crystal & method & remark & index of refraction (n) for 633 nm light \\
\hline
ZnO–In$_{2}$O$_{3}$–SnO$_{2}$ glass (62.1 mol% ZnO, 24.2 mol% In$_{2}$O$_{3}$, 13.7 mol% SnO$_{2}$) & r2SCAN with HSE06's shift & a learned potential made the glass & 2.134 \\
N$_{20}$Si$_{80}$ glass (density 2.248 g/cm³) & r2SCAN with HSE06's shift & a learned potential made the glass; this method failed a lab check: refractive index & 3.689 \\
(SnO$_{2}$)$_{0.451}$(GeO$_{2}$)$_{0.267}$(ZnO)$_{0.256}$(In$_{2}$O$_{3}$)$_{0.026}$ glass & r2SCAN with HSE06's shift & a learned potential made the glass & 2.009 \\
(ZnO)$_{0.591}$(SnO$_{2}$)$_{0.259}$(GeO$_{2}$)$_{0.114}$(In$_{2}$O$_{3}$)$_{0.036}$ glass & r2SCAN with HSE06's shift & a learned potential made the glass & 2.039 \\
(SnO$_{2}$)$_{0.746}$(Ga$_{2}$O$_{3}$)$_{0.081}$(SiO$_{2}$)$_{0.119}$(GeO$_{2}$)$_{0.054}$ glass & r2SCAN with HSE06's shift & a learned potential made the glass & 1.981 \\
(ZnO)$_{0.691}$(HfO$_{2}$)$_{0.262}$(Al$_{2}$O$_{3}$)$_{0.047}$ glass & r2SCAN with HSE06's shift & a learned potential made the glass & 1.991 \\
Ga$_{2}$O$_{3}$–ZnO–In$_{2}$O$_{3}$ glass (27.8 mol% Ga$_{2}$O$_{3}$, 49.6 mol% ZnO, 22.6 mol% In$_{2}$O$_{3}$) & r2SCAN with HSE06's shift & a learned potential made the glass & 2.011 \\
amorphous Si57H43 at 1.769 g/cm³ & r2SCAN with HSE06's shift & a learned potential made the glass; this method failed a lab check: refractive index & 2.922 \\
amorphous La₂O₃-doped SiO₂ (5.3 mol% La₂O₃) & r2SCAN with HSE06's shift & a learned potential made the glass & 1.530 \\
(In$_{2}$O$_{3}$)$_{0.227}$(GeO$_{2}$)$_{0.319}$(SnO$_{2}$)$_{0.245}$(ZnO)$_{0.209}$ glass & r2SCAN with HSE06's shift & a learned potential made the glass & 1.985 \\
(ZnO)$_{0.738}$(Ga$_{2}$O$_{3}$)$_{0.155}$(In$_{2}$O$_{3}$)$_{0.036}$(SiO$_{2}$)$_{0.071}$ glass & r2SCAN with HSE06's shift & a learned potential made the glass & 1.952 \\
In$_{2}$O$_{3}$–SnO$_{2}$–Ga$_{2}$O$_{3}$ glass (62.9 mol% In$_{2}$O$_{3}$, 27.6 mol% SnO$_{2}$, 9.5 mol% Ga$_{2}$O$_{3}$) & r2SCAN with HSE06's shift & a learned potential made the glass & 2.125 \\
amorphous In68Al32 oxide & r2SCAN with HSE06's shift & a learned potential made the glass & 1.972 \\
amorphous Sn53Al31Ga16 oxide & r2SCAN with HSE06's shift & a learned potential made the glass & 1.934 \\
ZnO–In$_{2}$O$_{3}$–SnO$_{2}$ glass (67.1 mol% ZnO, 24.2 mol% In$_{2}$O$_{3}$, 8.7 mol% SnO$_{2}$) & r2SCAN with HSE06's shift & a learned potential made the glass & 2.137 \\
(ZnO)$_{0.543}$(SiO$_{2}$)$_{0.213}$(SnO$_{2}$)$_{0.181}$(Ga$_{2}$O$_{3}$)$_{0.064}$ glass & r2SCAN with HSE06's shift & a learned potential made the glass & 1.853 \\
SnO$_{2}$–In$_{2}$O$_{3}$–Ga$_{2}$O$_{3}$ glass (55.1 mol% SnO$_{2}$, 26.1 mol% In$_{2}$O$_{3}$, 18.8 mol% Ga$_{2}$O$_{3}$) & r2SCAN with HSE06's shift & a learned potential made the glass & 2.047 \\
Si$_{63}$H$_{19}$N$_{18}$ glass (density 2.310 g/cm³) & r2SCAN with HSE06's shift & a learned potential made the glass; this method failed a lab check: refractive index & 3.460 \\
(ZnO)$_{0.376}$(SiO$_{2}$)$_{0.312}$(SnO$_{2}$)$_{0.237}$(In$_{2}$O$_{3}$)$_{0.075}$ glass & r2SCAN with HSE06's shift & a learned potential made the glass & 1.859 \\
(In$_{2}$O$_{3}$)$_{0.481}$(SnO$_{2}$)$_{0.311}$(SiO$_{2}$)$_{0.207}$ glass & r2SCAN with HSE06's shift & a learned potential made the glass & 2.024 \\
(ZnO)$_{0.5}$(HfO$_{2}$)$_{0.25}$(MgO)$_{0.25}$ glass & r2SCAN with HSE06's shift & a learned potential made the glass & 1.951 \\
(In$_{2}$O$_{3}$)$_{0.329}$(ZnO)$_{0.378}$(ZrO$_{2}$)$_{0.224}$(Ga$_{2}$O$_{3}$)$_{0.07}$ glass & r2SCAN with HSE06's shift & a learned potential made the glass & 2.091 \\
(Al$_{2}$O$_{3}$)$_{0.242}$(SnO$_{2}$)$_{0.398}$(ZnO)$_{0.36}$ glass & r2SCAN with HSE06's shift & a learned potential made the glass & 1.889 \\
(ZnO)$_{0.33}$(SnO$_{2}$)$_{0.27}$(MgO)$_{0.21}$(GeO$_{2}$)$_{0.19}$ glass & r2SCAN with HSE06's shift & a learned potential made the glass & 1.930 \\
(Al$_{2}$O$_{3}$)$_{0.7}$(La$_{2}$O$_{3}$)$_{0.3}$ glass & r2SCAN with HSE06's shift & a learned potential made the glass & 1.807 \\
(SnO$_{2}$)$_{0.49}$(ZnO)$_{0.39}$(ZrO$_{2}$)$_{0.12}$ glass & r2SCAN with HSE06's shift & a learned potential made the glass & 2.070 \\
(Ga$_{2}$O$_{3}$)$_{0.176}$(ZnO)$_{0.341}$(SnO$_{2}$)$_{0.282}$(SiO$_{2}$)$_{0.2}$ glass & r2SCAN with HSE06's shift & a learned potential made the glass & 1.886 \\
amorphous Si79N21 at 2.382 g/cm³ & r2SCAN with HSE06's shift & a learned potential made the glass; this method failed a lab check: refractive index & 3.798 \\
ZnO–In$_{2}$O$_{3}$–SnO$_{2}$ glass (70.3 mol% ZnO, 9.9 mol% In$_{2}$O$_{3}$, 19.8 mol% SnO$_{2}$) & r2SCAN with HSE06's shift & a learned potential made the glass & 2.118 \\
amorphous CaO/La₂O₃/P₂O₅-doped SiO₂ (11.2 mol% CaO, 6.7 mol% La₂O₃ and 5 mol% P₂O₅) & r2SCAN with HSE06's shift & a learned potential made the glass & 1.590 \\
amorphous Si59C21N20 at 2.661 g/cm³ & r2SCAN with HSE06's shift & a learned potential made the glass; this method failed a lab check: refractive index & 3.236 \\
(In$_{2}$O$_{3}$)$_{0.203}$(ZnO)$_{0.378}$(Al$_{2}$O$_{3}$)$_{0.149}$(MgO)$_{0.27}$ glass & r2SCAN with HSE06's shift & a learned potential made the glass & 1.913 \\